Calculated properties

| Crystal | Space group | Theory | Remark | Result |
|---|---|---|---|---|
| monoclinic Ba1 Mo2 O16 P4 | #14 | r2SCAN+U | - | stiffness coefficient c11 223 GPa; stiffness coefficient c12 36.9 GPa; stiffness coefficient c13 45.5 GPa; stiffness coefficient c22 165 GPa; stiffness coefficient c23 35.4 GPa; stiffness coefficient c33 71.6 GPa |
| Ba2CaAg3Bi4 | P-4m2 | r2SCAN+rVV10 | - | stiffness coefficient c11 71.7 GPa; stiffness coefficient c12 35.2 GPa; stiffness coefficient c13 32.6 GPa; stiffness coefficient c33 72.0 GPa; stiffness coefficient c44 22.8 GPa; stiffness coefficient c66 19.4 GPa |
| orthorhombic Cl4 Cs2 Mg1 | #62 | r2SCAN+rVV10 | - | stiffness coefficient c11 33.3 GPa; stiffness coefficient c12 10.3 GPa; stiffness coefficient c13 10.0 GPa; stiffness coefficient c22 27.0 GPa; stiffness coefficient c23 7.5 GPa; stiffness coefficient c33 20.9 GPa |
| monoclinic Co1 Ni1 O6 Y2 | #14 | r2SCAN+U | - | stiffness coefficient c44 113 GPa; stiffness coefficient c55 83.7 GPa; stiffness coefficient c66 73.3 GPa; stiffness coefficient c15 -5.4 GPa; stiffness coefficient c25 -2.2 GPa; stiffness coefficient c35 11.4 GPa |
| tetragonal Au3 Cu1 Hf2 | #99 | r²SCAN | elastically unstable | stiffness coefficient c11 170 GPa; stiffness coefficient c12 175 GPa; stiffness coefficient c13 130 GPa; stiffness coefficient c33 274 GPa; stiffness coefficient c44 62.0 GPa; stiffness coefficient c66 109 GPa |
| triclinic Ag1 Ca2 O6 Te1 | #1 | r²SCAN | - | stiffness coefficient c24 -26.9 GPa; stiffness coefficient c25 13.4 GPa; stiffness coefficient c26 -0.8 GPa; stiffness coefficient c34 -16.7 GPa; stiffness coefficient c35 -10.6 GPa; stiffness coefficient c36 -0.2 GPa |
| monoclinic O12 Sc1 W4 | #12 | r2SCAN+U | - | stiffness coefficient c46 -12.6 GPa |
| cubic Al20 Ca1 Cr2 | #227 | r²SCAN | - | stiffness coefficient c11 152 GPa; stiffness coefficient c12 55.5 GPa; stiffness coefficient c44 59.1 GPa |
| triclinic Au1 P1 Se4 | #2 | r2SCAN+rVV10 | - | stiffness coefficient c11 31.0 GPa; stiffness coefficient c12 13.7 GPa; stiffness coefficient c13 15.3 GPa; stiffness coefficient c22 29.1 GPa; stiffness coefficient c23 15.6 GPa; stiffness coefficient c33 27.8 GPa |
| orthorhombic Al1 Cu3 Zn2 | #65 | r²SCAN | - | stiffness coefficient c44 109 GPa; stiffness coefficient c55 110 GPa; stiffness coefficient c66 21.2 GPa |
| tetragonal As2 F12 Mn1 | #122 | r2SCAN+U | - | stiffness coefficient c11 40.1 GPa; stiffness coefficient c12 8.6 GPa; stiffness coefficient c13 9.2 GPa; stiffness coefficient c33 45.0 GPa; stiffness coefficient c44 8.2 GPa; stiffness coefficient c66 0.8 GPa |
| rhombohedral Au1 Se2 Sn1 | #166 | r²SCAN | - | stiffness coefficient c11 114 GPa; stiffness coefficient c12 58.0 GPa; stiffness coefficient c13 62.2 GPa; stiffness coefficient c33 102 GPa; stiffness coefficient c44 21.6 GPa; stiffness coefficient c14 2.3 GPa |